At the r2SCAN+rVV10 level, the reaction Si2H6 → SiH2(SiH3)* + H* on bare Si0.5Ge0.5(100), with buckled dimers (p(2×2)) (1.22 nm² cell) (remark: one random arrangement of the alloy) shows a d_TS(Si–Ge) of the bond formed in the reaction of 2.91 angstrom, a d_TS(H–Si) of the bond formed in the reaction of 1.79 angstrom, a d_TS(Si–H) of the bond cleaved in the reaction of 1.65 angstrom, a lower limit on the imaginary-mode wavenumber at the TS of 92 1/cm and a ΔE_ZPE of the transition state with respect to the isolated reactants of -0.03 eV.